Calculated properties

formula & case & functional & kinetic energy of CuO along the surface normal at t = 13.34 fs [eV] & kinetic energy of CuO along the surface normal at t = 26.01 fs [eV] & kinetic energy of CuO along the surface normal at t = 41.71 fs [eV] & kinetic energy of CuO along the surface normal at t = 61.47 fs [eV] & kinetic energy of CuO along the surface normal at t = 81.3 fs [eV] & kinetic energy of CuO along the surface normal at t = 99.22 fs [eV] \\
\hline
(111)-oriented copper with 4.6 × 10¹⁴ oxygen atoms/cm² added to its bare surface & recoil ejection of CuO from the surface, kick along the outward normal to the group CuO as a whole with ligands that it shared with its neighbours, which has 9 Cu-Cu and 2 O-Cu bonds to the surface and whose Cu lies 1.10 Å below the highest atom, 0.66 nm² cell at 0 K, one trajectory after a recoil of 7.869 eV & r²SCAN molecular dynamics & 6.72 & 5.20 & 3.44 & 2.23 & 3.11 & 1.92 \\